First-principles data

With r²SCAN, we obtain for Sc$_2$Zr$_2$Ti$_3$MnP$_4$ (No. 35) a density of 5.034 g/cm³, a mean distance to the nearest neighbour of 2.629 Å, a lattice constant a of 7.416 Å, a lattice constant b of 7.431 Å, a lattice constant c of 14.24 Å and a mean distance from Zr to its 5 nearest neighbours of 2.675 Å.

Calculations on Mo$_2$CuAl$_3$ (No. 194) with r²SCAN yield a density of 6.657 g/cm³, a mean distance to the nearest neighbour of 2.553 Å, a lattice constant a of 5.028 Å, a lattice constant c of 7.665 Å and a mean distance from Mo to its 16 nearest neighbours of 2.913 Å.

With PBEsol, we obtain for Sn (Cmcm) a density of 5.235 g/cm³, a mean distance to the nearest neighbour of 2.818 Å, a lattice constant a of 4.622 Å, a lattice constant b of 12.84 Å, a lattice constant c of 15.23 Å and a mean distance from Sn to its 4 nearest neighbours of 2.836 Å. As measured, Sn (phase not stated) has a density of 7.3 g/cm³ (293 K, higher of two allotrope values).

With r²SCAN, we obtain for W$_2$Sb$_3$ (No. 12) a density of 11.35 g/cm³, a mean distance to the nearest neighbour of 2.736 Å, a lattice constant a of 14.77 Å, a lattice constant b of 3.401 Å, a lattice constant c of 10.60 Å and a β of the conventional cell of 126.3 °.

Calculations on Cs$_2$Rb$_3$CuSb$_2$ (No. 160) with HSE06 yield a density of 4.071 g/cm³, a mean distance to the nearest neighbour of 3.310 Å, a lattice constant a of 6.321 Å, a lattice constant c of 29.33 Å, a mean distance from Cs to its 8 nearest neighbours of 3.940 Å and a mean distance from Rb to its 8 nearest neighbours of 3.900 Å.

Calculations on Zr$_4$SiGe$_7$ (No. 8) with r²SCAN yield a density of 6.907 g/cm³, a mean distance to the nearest neighbour of 2.667 Å, a lattice constant a of 7.590 Å, a lattice constant b of 7.509 Å, a lattice constant c of 7.838 Å and a β of the conventional cell of 104.0 °.

Calculations on Pt5Cu7 (Cmmm) with r²SCAN yield a density of 14.79 g/cm³, a mean distance to the nearest neighbour of 2.590 Å, a lattice constant a of 5.315 Å, a lattice constant b of 15.99 Å, a lattice constant c of 3.752 Å and a mean distance from Pt to its 12 nearest neighbours of 2.681 Å.

With r²SCAN, we obtain for La$_2$Y$_2$Al$_3$Ga (No. 115) a density of 4.980 g/cm³, a mean distance to the nearest neighbour of 3.197 Å, a lattice constant a of 5.223 Å, a lattice constant c of 7.410 Å, a mean distance from Al to its 8 nearest neighbours of 3.205 Å and a mean distance from Ga to its 8 nearest neighbours of 3.194 Å.

With r²SCAN, we obtain for Ta$_2$NbVO$_{10}$ (No. 115) a density of 5.775 g/cm³, a mean distance to the nearest neighbour of 1.795 Å, a lattice constant a of 6.937 Å, a lattice constant c of 3.978 Å, a mean distance from V to its 4 nearest neighbours of 1.725 Å and a mean distance from Nb to its 4 nearest neighbours of 1.831 Å.

Calculations on Sn$_2$SiGe$_3$Se$_{12}$ (No. 1) with HSE06 yield a density of 4.498 g/cm³, a mean distance to the nearest neighbour of 2.356 Å, a lattice constant a of 6.290 Å, a lattice constant b of 9.644 Å, a lattice constant c of 9.660 Å and a mean distance from Ge to its 4 nearest neighbours of 2.368 Å.

With r²SCAN, we obtain for Cs2KNa3I6 (Cm) a density of 3.672 g/cm³, a mean distance to the nearest neighbour of 3.384 Å, a lattice constant a of 26.21 Å, a lattice constant b of 4.875 Å, a lattice constant c of 8.490 Å and a β of the conventional cell of 108.8 °.

With r²SCAN, we obtain for Nb2TaMo6 (C2/m) a density of 10.65 g/cm³, a mean distance to the nearest neighbour of 2.743 Å, a lattice constant b of 4.509 Å, a lattice constant c of 5.314 Å, a β of the conventional cell of 111.1 ° and a mean distance from Mo to its 8 nearest neighbours of 2.762 Å.

Calculations on MgAlGaSe2Te2 (C2) with HSE06 yield a density of 4.363 g/cm³, a mean distance to the nearest neighbour of 2.498 Å, a lattice constant a of 8.342 Å, a lattice constant b of 11.23 Å, a lattice constant c of 5.938 Å and a β of the conventional cell of 133.1 °.

With PBEsol, we obtain for UReO$_6$ (No. 123) a density of 6.979 g/cm³, a mean distance to the nearest neighbour of 1.911 Å, a mean distance from U to its 6 nearest neighbours of 2.048 Å and a mean distance from Re to its 6 nearest neighbours of 1.908 Å.

Calculations on Cs$_2$AgCoI$_5$Cl (No. 8) with HSE06 yield a density of 4.535 g/cm³, a mean distance to the nearest neighbour of 2.802 Å, a lattice constant a of 13.99 Å, a lattice constant b of 8.030 Å, a lattice constant c of 7.229 Å and a β of the conventional cell of 96.00 °.

Calculations on ScAl$_3$As$_4$S$_{16}$ (No. 82) with HSE06 yield a density of 2.552 g/cm³, a mean distance to the nearest neighbour of 2.196 Å, a lattice constant a of 8.257 Å, a lattice constant c of 17.91 Å, a mean distance from Sc to its 4 nearest neighbours of 2.460 Å and a mean distance from Al to its 4 nearest neighbours of 2.271 Å.